Calculated properties

compound	symmetry	functional	effective hole mass mh* along the direction of smallest mass [m₀]	vertical energy spacing from the valence band edge to the next band below [eV]	hole effective mass averaged in the layer plane [m₀]
alpha-TiNBr	Pmmn	r2SCAN+D4	0.21	0.22	0.27